First-principles data

At the PBE0-D3(BJ)//ωB97X-D3(BJ) level, the gas-phase dissociation MoCp2(OMe) → MoCp(OMe) + Cp (remark: not checked against measurements) shows a bond dissociation energy D_0 of 3.11 eV.